α-quartz silicon dioxide, pair made of substitutional N on the O site and interstitial Li, charge state -1, total spin 1/2, approximate point group C1
functional: PBEsol on HSE06 geometries
remark: this charge is never the stable one
summed spin population Σρ(Li): 0.01 electrons
summed spin population Σρ(N): 0.00 electrons
summed spin population Σρ(O): 0.48 electrons
summed spin population Σρ(Si): 0.51 electrons